Computed values

When chalcopyrite cadmium silicon diphosphide is calculated with an independent-particle absorption spectrum (r2SCAN+rVV10, shifted to HSE06's gap), the theoretical maximum solar cell efficiency for a film 30 nm thick is 1.92 %, the calculated energy of the absorption threshold above the fundamental gap is 0.73 eV, the birefringence Δn at 589 nm is 0.031 and the real part of the complex refractive index at 589 nm is 3.36. In the lab, it shows a size of the birefringence of 0.05 (chalcopyrite, at 1000 nm) and a refractive index of 3.414 (at 632.8 nm, in the basal plane, 300 K).